First-principles data

Calculations on an N atom (in a molecule with no bond to the surface; bonded to 2 C and Si; one of 2 alike) of intact adsorbed SiMe2(NMe2)2 on (0001) surface of ruthenium with every fcc hollow occupied by one hydrogen atom (coverage 0.99 per nm²) with r²SCAN+rVV10 (remark: at best metastable, as a reacted form is lower) yield an internuclear distance of the nitrogen-carbon bond of 1.46 Å, an internuclear distance of the nitrogen-silicon bond of 1.76 Å and a Δz above the uppermost heavy atom of the adsorbate-free surface of 3.5 Å.